r2SCAN predicts that a (107)-oriented surface of Mg2Sr3O5 [Immm] has a γ_surf of 0.8 J/m2.
r2SCAN predicts that a (100)-oriented surface of Ga15SbTe8Se32 [I-4] has a γ_surf of 0.2 J/m2.
Experiment gives CuAlS2 (I-42d) a band gap of 3.5 eV (chalcopyrite, 298 K). HSE06 predicts that chalcopyrite copper aluminum disulfide [I-42d] has a calculated minimum direct band gap of 3.17 eV.
r2SCAN predicts that CuPr4S3 [R-3m] has an atomic volume of 25 Å³ per atom.
r2SCAN gives Pt3Pd2 [I4/mmm] a ρ of 17.51 g/cc, an energy above the lowest-energy combination of other phases of 13 meV per atom, a cohesive energy of the solid of 5.07 eV per atom and a D(E_F) of 1.55 per eV per atom.
r2SCAN gives Mn6Si2B [P-62m] an elongation of the equilibrium morphology of 1, a flatness of the equilibrium crystal habit of 1.024, a largest {hkl} Wulff area fraction of 39 %, a Wulff-shape surface energy Σγ_hkl A_hkl/ΣA_hkl of 1.95 J/m2, a formation energy at a particle size of 5 nm of -0.122 eV per atom and a Wulff crystal sphericity of 0.96.
r²SCAN+rVV10 predicts that chalcopyrite SnMgAs2 has a net magnetic moment μ of 0.0 μB/atom.
r²SCAN+rVV10 gives ZnAl4As4Se [R3m] an energy separation to the next conduction band at the CBM of 0.72 eV, a minimum VB1–VB2 splitting over states near the VBM of 0.00 eV, a m_h* along the lightest direction of 0.59 m0, a m_h* along the heaviest direction of 13.56 m0, a depth of the highest opposite-spin valence state below the valence band maximum of 0.00 eV and a splitting between the top two valence bands at the VBM of 0.00 eV.
an optimally tuned hybrid (PBE-based, with a spin-orbit correction) gives Sr2La8SnSi5O26 [P1] a calculated optimally tuned hybrid-functional separation between the lowest direct gap and the fundamental gap of 0.00 eV.
r²SCAN+rVV10 predicts that GaAgTeSe [I2_12_12_1] has a hydrogenic donor ionization energy E_D of 9.4 meV, a hydrogenic donor radius of 67.2 Å and a static permittivity ε_s in the screened Coulomb potential of a point charge of 11.4.
r2SCAN gives the N(i) defect in Zn6Pr2Si3 [P-62m] (remark: 4f moments left out) a single-atom nitrogen binding energy in the host of -0.31 eV, a relaxation volume Ω_rel of an interstitial nitrogen atom of 10.4 Å³ and a difference in total cell magnetic moment (with minus without one interstitial N atom) of 0.00 μB.
DD-RSH-CAM predicts that pyroxene-type GaBiO3 has a calculated band gap energy E_g from DD-RSH-CAM of 3.83 eV.